Computed values

| compound | symmetry | theory | result |
|---|---|---|---|
| strontium osmium oxide SrOsO4 | Pbcm | DFT-r2SCAN | principal component of the electric field gradient at the strontium site 6.40 ×10²¹ V/m²; electric field gradient asymmetry η at the strontium nucleus 0.71; Sr quadrupolar coupling constant CQ (absolute value) 47.2 MHz; maximum strontium nuclear quadrupole resonance (NQR) frequency 7.54 MHz |
| intermetallic W2MnFe3 | P63/mmc | DFT-r2SCAN | magnetic moment 0.35 μ_B/atom |
| sodium protactinium iodide NaPaI4 | C2/m | r2SCAN+rVV10 | theoretical E_gap 0.61 eV |
| intermetallic Pt5Cu6Au | Cmmm | DFT-r2SCAN | real relative permittivity (n² − k²) at 633 nm -9.9; imaginary part of the dielectric constant at a wavelength of 633 nm 17 |
| tungsten molybdenum silicide WMo4Si3 | I4/mcm | DFT-r2SCAN | modulus of elasticity in shear 133 GPa; modulus of elasticity 342 GPa; Poisson ratio 0.28; ρ_calc 9.48 g/cm^3; modulus of hydrostatic compression 261 GPa; universal elastic anisotropy index 0.11 |
| tungsten molybdenum silicide WMoSi4 | C2/m | DFT-r2SCAN | modulus of elasticity in shear 202 GPa; modulus of elasticity 467 GPa; Poisson ratio 0.16; ρ_calc 8.11 g/cm^3; modulus of hydrostatic compression 226 GPa; universal elastic anisotropy index 0.09 |
| scandium silver silicide Sc2AgSi3 | Fmmm | DFT-r2SCAN | unscreened Drude ħω_p 2.81 eV; minimum unscreened ħω_p over polarizations 2.60 eV; lowest-energy plasmon 16.11 eV; solar absorptivity of the opaque material 47 %; fraction of daylight transmitted by a 10-nm-thick film 23 %; spectral width of the hyperbolic regime 0.00 eV |
| manganese aluminum oxide Mn2AlO4 | Pnma | r2SCAN+U shifted to the HSE06 gap | refractive index n along [100] at λ = 589 nm 2.46; refractive index for 589 nm light polarised parallel to the b-axis 2.36; refractive index along the c axis at 589 nm 2.70 |